r2SCAN+U run on Fe2LiNaO4 (No. 8) finished: net moment = 0.00 μB per atom
r2SCAN+rVV10 run on PdI2Br (No. 15) finished: net moment = 0.00 μB per atom
DFT (r2SCAN) run on double perovskite YbSr2SbO6 finished: net moment = 0.10 μB per atom
HSEsol run on KCs2Sb3 (No. 5) finished: net moment = 0.00 μB per atom
rev-vdW-DF2 run on Li2ErYTe4 (R-3m) (remark: 4f moments left out) finished: net moment = 0.00 μB per atom
r2SCAN+U run on V2TaFeO8 (No. 71) finished: net moment = 0.00 μB per atom
DFT (PBE) run on La2SI2 (P-3m1) finished: net moment = 0.00 μB per atom
DFT (r2SCAN) run on SnRuLa (No. 12) finished: net moment = 0.00 μB per atom
HSEsol run on In4CsBr5 (No. 139) finished: net moment = 0.00 μB per atom
r2SCAN+U run on FeMgO2 (No. 15) finished: net moment = 0.00 μB per atom
DFT (r2SCAN) run on Na2ZrP2O8 (No. 147) finished: net moment = 0.00 μB per atom
HSEsol run on CsKNaSb (F-43m) finished: net moment = 0.00 μB per atom
r2SCAN+rVV10 run on RbPF6 (No. 148) finished: net moment = 0.00 μB per atom
DFT (r2SCAN) run on Al3AgTe5 (No. 4) finished: net moment = 0.00 μB per atom
r2SCAN+rVV10 run on Pb4PdCs2 (No. 140) finished: net moment = 0.05 μB per atom
r2SCAN+U run on MnVO3(PO4) (P1) finished: net moment = 0.00 μB per atom